Computed values

With RPBE//rev-vdW-DF2, we obtain for the reaction Ru(C2H5)Cp(CO)2* → Ru(cyclo[CCHCHCHCH])(C2H5)(CO)2* + H* on Ru(0001) precovered with 7.5 CO per nm² (1.59 nm² cell) (remark: the reactant is unbound in this method, so this means little) an energy barrier for the surface reaction from the adsorbed initial state of 0.71 eV.
Calculations on the reaction Si-O + H2 → Si-H + H-O of one molecule with one Si-O bond in a-SiO2 (normal density, bond-switching model) (one site chosen for a low-lying TS, d(Si–O) = 1.64 Å, ∠Si–O–Si = 129°, 4 O on the attacked Si, 2 Si on the leaving O) with r2SCAN+rVV10 (remark: this method missed its lab check on reaction energies; the glass is a bond-switching model) yield a Gibbs energy of reaction Δ_rG (25 °C, all partial pressures 1 bar) of 1.68 eV, a Gibbs energy of reaction Δ_rG (400 °C, all partial pressures 1 bar) of 2.13 eV and a Gibbs energy of reaction Δ_rG (900 °C, all partial pressures 1 bar) of 2.72 eV.
Calculations on an Al atom (in C2H6Al; bonded to 2 C, and to 3 Mo of the surface) of the adsorbed product of the step AlHMe2 → AlMe2* + H* on adsorbate-free Mo (110) facet (surface concentration Γ = 0.89 nm⁻²) with PBEsol ΔSCF on r2SCAN+rVV10 geometries (remark: its lab check passed, but had no case like this; its calibration, in a metal, may not carry over; the product may have lower forms) yield an Al 2p3/2 binding energy (referenced to the Fermi level, calibrated to one measured line) of 72.30 eV.
With PBEsol ΔSCF on r2SCAN geometries, we obtain for La on Zr's site next to interstitial H in monoclinic ZrO2 [P21/c] (charge -2, atom: O with 2 Zr at 1.99 to 2.12 Å, 1 La at 2.29 Å and 1 O at 2.44 Å, 2.3 Å from the defect) (remark: such values missed their lab check) a ΔE_B(O 1s) relative to the same site in the perfect lattice of -0.79 eV and a ΔE_B(O 1s) relative to the perfect-crystal O site average of -1.01 eV.
Calculations on a Cl atom (bonded to 3 Ag of the surface) of the adsorbed product of the step MoO2Cl2 → MoO2Cl* + Cl* on adsorbate-free Ag (111) facet (surface concentration Γ = 0.87 nm⁻²) with RPBE ΔSCF on r2SCAN+rVV10 geometries (remark: not checked against measurements; the product may have lower forms) yield a Cl 2p3/2 binding energy shift relative to Cl bonded to Mo in gas-phase MoO2Cl2 (work function of the adsorbate-free surface added) of -4.50 eV.
Calculations on layered hexagonal Al0.75Sc0.25N (layers constrained to be planar) co-doped with 8.33% Si on the cation sublattice and 8.33% C on the anion sublattice (zero stress, one Al32Sc12Si4C4N44 special quasirandom structure (SQS)) with HSE06 on r2SCAN+rVV10 geometries (remark: this method missed its lab check) yield a calculated band gap (counting any defect levels) of 2.54 eV.
With ωB97M-V/SMD//B3LYP-D4, we obtain for the reaction in which H2O2 oxidizes the Si-Si bond of the silicon model cluster Si(SiH3)F2-SiH3 in water (no further explicit waters, etchant at 1 mol/L, one-step oxidation) (remark: this method missed its lab check; a closed shell was kept, though an open one is lower; probably too high, as this functional overestimates saddles with a long O-O bond) an electronic energy of the transition state relative to the separated reactants (2 Si-O bonds form, Si-Si breaks, O-O breaks and H transfer) of 95.3 kJ/mol.
With DFT (PBEsol), we obtain for N grain-boundary diffusion in fcc Ir along the Σ5 (210)[001] symmetric tilt boundary (remark: the same calculation in r2SCAN missed its lab check) a relative stability of substitutional N (energy above the lowest-energy N state there) of 0.52 eV and a ΔE(N_i) relative to the most stable N state there of 0.00 eV.
Calculations on wurtzite-type AlN with zinc substituted on 8.33% and zirconium on 8.33% of the cation sites ((0001) film, 0% biaxial strain, Al40Zn4Zr4N48 SQS cell, homogeneous polarization switching via the h-BN-like structure) with DFT-LDA (remark: not checked against measurements) yield a ferroelectric switching barrier of 329.1 meV per formula unit, an energy offset of the reversed-polarization state from the starting state, without dopant migration of 0.2 meV per formula unit and a P_sp (half the switching charge along c) of 125.8 μC/cm2.
Calculations on a C atom (bonded to 2 H, C and In) of intact adsorbed (3-dimethylaminopropyl)dimethylindium on amorphous InGaZnO4 with 6.9 OH per nm² (coverage 0.86 per nm²) with PBEsol ΔSCF on r2SCAN+rVV10 geometries (remark: not checked against measurements; one small patch, and a learned potential made the glass; the surface is metastable, as it has a lower form; partly dissociated, with a bond stretched by over 18%; a bond of the surface opens) yield a core-level C 1s binding-energy shift (relative to C bonded to 2 H, C and In in gaseous InMe2(dmp)) of -0.58 eV.
With RPBE, we obtain for Ag diffusion along the coincidence interface of Cu(111) with Ta-terminated trigonal Ta2N(0001) (periodic interface cell with 13:9 surface cells, 13.9° between the lattices, Ta2N strain -1.2% × -1.2%) (remark: the same calculation in r2SCAN missed its lab check; an idealized interface) an energy of the segregated solute minus that at its most stable site in bulk Cu of -0.35 eV.
Calculations on the aqueous cleavage of the Si-O bond of Si(OH)3-OSi(OH)2F (a cluster model of SiO2) by HF with H3O⁺ (3 further explicit waters, etchant at 1 mol/L, its parts already together, associative path) with B3LYP-D4/C-PCM (remark: this method missed its lab check; a lower path may exist) yield a ΔG(lower → upper point) at T = 25 °C using the barrier-determining pair from ωB97M-V of 51.6 kJ/mol.